Simulation summary

bare, unpassivated (101) surface of the anatase polymorph of TiO$_2$, surface Ti atom (bonded to 5 O and H; 0.9 Å below the adsorbate-free surface's top heavy atom) beside intact adsorbed trisilylamine, coverage = 0.86/nm2 by PBEsol ΔSCF on r²SCAN+rVV10 geometries (remark: its lab check passed, but had no case like this; at best metastable, as a reacted form is lower; less sure, as electrons probably drifted into a level that the hole pulls down; less sure for a transition metal in a compound) => ΔBE(Ti 2p3/2) vs. the substrate peak -0.16 eV
clean (100) surface of TiN, surface Ti atom (bonded to 5 N, and to W of the adsorbate; level with the adsorbate-free surface's top heavy atom) beside the adsorbed product of the step W(CO)6 → W(CO)5* + CO*, coverage = 0.86/nm2 by PBEsol ΔSCF on r²SCAN+rVV10 geometries (remark: its lab check passed, but had no case like this; the program warned about the relaxation's electronic state; the product may have lower forms) => ΔBE(Ti 2p3/2) vs. the substrate peak 0.21 eV